Computed values

We ran r²SCAN on AlGa2Ni6 [C2/m] and found that its unit-cell parameter a is 4.419 Å, its b is 12.56 Å, its lattice parameter c is 4.176 Å, its mass density is 8.369 g/cm^3, its avg. NN distance rNN is 2.440 Å and its angle between the a and c axes of the conventional cell is 117.4 deg.

When Ga4Te2SeS [Pm] (+2% uniaxial strain along [010]) is calculated with HSE06+D3, the unit-cell parameter a is 6.657 Å, the b is 3.978 Å, the lattice parameter c is 8.488 Å, the mass density is 4.846 g/cm^3, the avg. NN distance rNN is 2.466 Å and the shortest bond length from S to its first coordination sphere is 2.340 Å.

We ran r²SCAN+D3(BJ) on Hf3SSe3Te2 [Cm] (under biaxial strain of +0.8% in the (100) plane) and found that its unit-cell parameter a is 14.19 Å, its b is 3.836 Å, its lattice parameter c is 9.388 Å, its mass density is 7.252 g/cm^3, its avg. NN distance rNN is 2.662 Å and its shortest bond length from S to its first coordination sphere is 2.516 Å.

We ran r²SCAN+D3(BJ) on ZrTi3S3Se5 [Cm] and found that its unit-cell parameter a is 24.55 Å, its b is 3.560 Å, its lattice parameter c is 6.160 Å, its mass density is 4.624 g/cm^3, its avg. NN distance rNN is 2.491 Å and its angle between the a and c axes of the conventional cell is 104.4 deg.

When ZnCuRhY3Mg3 [P-6] is calculated with r²SCAN, the unit-cell parameter a is 7.577 Å, the lattice parameter c is 3.906 Å, the mass density is 4.886 g/cm^3 and the avg. NN distance rNN is 2.806 Å.

We ran PBEsol on NiPtFe3Mn [Pmm2] (remark: doubtful) and found that its unit-cell parameter a is 2.559 Å, its b is 3.589 Å, its lattice parameter c is 7.618 Å, its mass density is 11.30 g/cm^3, its avg. NN distance rNN is 2.449 Å and its shortest bond length from Pt to its first coordination sphere is 2.559 Å.

We ran HSE06+D3 on SbN9 [R-3] (at 0.5 GPa) and found that its unit-cell parameter a is 7.148 Å, its lattice parameter c is 19.73 Å, its mass density is 2.829 g/cm^3, its avg. NN distance rNN is 1.260 Å, its shortest bond length from Sb to its first coordination sphere is 2.143 Å and its maximum first-shell Sb–neighbour separation r_max is 2.143 Å.

We ran PBEsol on Co8Fe2Nb [C2/m] and found that its unit-cell parameter a is 12.73 Å, its b is 3.518 Å, its lattice parameter c is 5.625 Å, its mass density is 9.269 g/cm^3, its avg. NN distance rNN is 2.415 Å and its angle between the a and c axes of the conventional cell is 105.9 deg.

We ran r²SCAN on Ni9MoAs2 [P4/mmm] and found that its unit-cell parameter a is 3.556 Å, its lattice parameter c is 10.82 Å, its mass density is 9.391 g/cm^3, its avg. NN distance rNN is 2.507 Å, its shortest bond length from Ni to its first coordination sphere is 2.490 Å and its maximum first-shell Ni–neighbour separation r_max is 2.587 Å.

When Nb2Ir3Ru3 [P-3m1] is calculated with r²SCAN, the unit-cell parameter a is 5.530 Å, the lattice parameter c is 8.863 Å, the mass density is 15.08 g/cm^3 and the avg. NN distance rNN is 2.712 Å.

We ran r²SCAN on Ag6Ti2HfMg3 [Cmmm] (uniaxial strain ε = +2% along [100]) and found that its unit-cell parameter a is 4.435 Å, its b is 13.01 Å, its lattice parameter c is 7.527 Å, its mass density is 7.607 g/cm^3, its avg. NN distance rNN is 2.850 Å and its shortest bond length from Mg to its first coordination sphere is 2.842 Å.

We ran r²SCAN on InAu6Cr [P4/mmm] (collinear AFM, moments changing sign from one (001) plane to the next) and found that its unit-cell parameter a is 4.160 Å, its lattice parameter c is 8.214 Å, its mass density is 15.76 g/cm^3 and its avg. NN distance rNN is 2.892 Å.

We ran r²SCAN on layered perovskite RuSr2O4 (pressurized to 5 GPa) and found that its unit-cell parameter a is 3.819 Å, its lattice parameter c is 12.68 Å, its mass density is 6.114 g/cm^3, its avg. NN distance rNN is 2.095 Å, its shortest bond length from O to its first coordination sphere is 1.909 Å and its maximum first-shell O–neighbour separation r_max is 2.067 Å. As measured, RuSr2O4 (K2NiF4 type, I4/mmm) at ambient pressure has a = 3.87, c = 12.74 Å and a density of 5.911 g/cm³.

When Ga2TeS [P-3m1] is calculated with HSE06+D3, the unit-cell parameter a is 3.839 Å, the lattice parameter c is 33.02 Å, the mass density is 4.714 g/cm^3, the avg. NN distance rNN is 2.463 Å, the shortest bond length from S to its first coordination sphere is 2.407 Å and the maximum first-shell S–neighbour separation r_max is 2.408 Å.

When Ru4Cu [Immm] is calculated with r²SCAN, the unit-cell parameter a is 2.692 Å, the b is 3.725 Å, the lattice parameter c is 13.24 Å, the mass density is 11.70 g/cm^3, the avg. NN distance rNN is 2.593 Å and the shortest bond length from Ru to its first coordination sphere is 2.580 Å.

When Pt6Ag2Zn [Fmmm] (+1.2% biaxial strain in the (001) plane) is calculated with r²SCAN, the unit-cell parameter a is 3.953 Å, the b is 11.92 Å, the lattice parameter c is 11.88 Å, the mass density is 17.23 g/cm^3, the avg. NN distance rNN is 2.770 Å and the shortest bond length from Ag to its first coordination sphere is 2.778 Å.